{"formula": "rhombohedral Zn₂Ti₃O₈", "sg": "R3̄m, rhombohedral", "case": "(0001)-oriented surface, t_film = 14.1 Å", "xc": "rigid-ion Morse (force field)", "surface energy [J/m2]": 0.7}